Computed values

When ordered Sc0.25Al0.75N (R3m) ((11-20) biaxial strain, ε = -0.75%) is calculated with DD-r2SCANH, the theoretical energy gap is 4.8 eV.

When In2AlGaS4 (C2) is calculated with TASK, the theoretical energy gap is 1.1 eV.

When TiNbMo6 (P4/mmm) (+3% shear deformation between [110] and [001]) is calculated with rMS-RPBEl, the theoretical energy gap is 0.0 eV.

When LaBiAl2O6 (P-3m1) is calculated with DD-r2SCANH, the theoretical energy gap is 4.0 eV.

When GaAl3N3Sb (P3m1) is calculated with HSE06 hybrid DFT, the theoretical energy gap is 0.0 eV.

When MnPd8 (I4/mmm) ((110) biaxial strain, ε = -1%) is calculated with HSE06 hybrid DFT, the theoretical energy gap is 0.0 eV.

When Y3Sc2GaN6 (Pmm2) is calculated with TPSSh, the theoretical energy gap is 1.0 eV.

When KGaBr6 (P1) (-2% uniaxial strain along [001]) is calculated with r2SCANh, the theoretical energy gap is 3.2 eV.